First-principles data

crystal & symmetry & functional & remark & result \\
\hline
Sn$_{6}$PdCuBa$_{2}$ & Amm2 & DFT-PBEsol & - & density of electronic states g(E) within roughly 0.4 eV on either side of the Fermi level 0.340 states/eV per atom; Voigt–Reuss–Hill shear modulus 28.96 GPa; E$_{VRH}$ 74.76 GPa; maximum zone-centre vibrational frequency of the computational cell 183.1 cm-1; mixing energy relative to BaPdSn$_{3}$ and BaCuSn$_{3}$ in the I4mm structure -2.534 meV/atom; Poisson's ratio ν$_{H}$ in the Hill approximation 0.291 \\
Au8OF6 & R-3 & mTASK & - & density of electronic states g(E) within roughly 0.4 eV on either side of the Fermi level 0.335 states/eV per atom \\
MoZr2N & C2/m & WC & - & density of electronic states g(E) within roughly 0.4 eV on either side of the Fermi level 0.730 states/eV per atom \\
Ti3VRh2Pt2 & Fmmm & r²SCAN+SOC & not the ground state; doubtful & density of electronic states g(E) within roughly 0.4 eV on either side of the Fermi level 1.057 states/eV per atom \\
MgCdRh2Ge & Cm & DFT-HSE06 & - & density of electronic states g(E) within roughly 0.4 eV on either side of the Fermi level 0.344 states/eV per atom; maximum zone-centre vibrational frequency of the computational cell 330.6 cm-1 \\
InZnRu$_{6}$V$_{4}$ & I4/mmm & DFT-HSE06 & - & density of electronic states g(E) within roughly 0.4 eV on either side of the Fermi level 0.568 states/eV per atom; mixing energy relative to V$_{2}$Ru$_{3}$Zn and V$_{2}$Ru$_{3}$In in the P4/mmm structure 3.515 meV/atom \\
Nb$_{4}$TaHfN$_{6}$ & P-6m2 & GAM & - & density of electronic states g(E) within roughly 0.4 eV on either side of the Fermi level 0.257 states/eV per atom \\
Al$_{5}$Ti & R-3c & r²SCAN+SOC & - & density of electronic states g(E) within roughly 0.4 eV on either side of the Fermi level 0.572 states/eV per atom \\
VTi$_{4}$ZrN$_{6}$ & P3m1 & HSE12 & - & density of electronic states g(E) within roughly 0.4 eV on either side of the Fermi level 0.307 states/eV per atom \\
cubic dititanium carbide & - & DFT (LDA) & - & density of electronic states g(E) within roughly 0.4 eV on either side of the Fermi level 0.554 states/eV per atom \\
Sc$_{6}$TeS$_{12}$ & R-3 & rev-vdW-DF2 & - & density of electronic states g(E) within roughly 0.4 eV on either side of the Fermi level 0.185 states/eV per atom \\
Ni$_{4}$CaS$_{4}$O$_{4}$ & C2/m & rev-vdW-DF2 & - & density of electronic states g(E) within roughly 0.4 eV on either side of the Fermi level 0.478 states/eV per atom \\